Simulation summary

Task: estimate the PBEsol+D3(BJ) result for CdHg2ZnS2Se2 (Pmm2) (remark: doubtful: it includes the strain energy of another functional's geometry).
Answer: alloy formation enthalpy from the Pmm2 parent compounds Cd3ZnS2Se2 and Hg3ZnS2Se2 1.360 meV atom⁻¹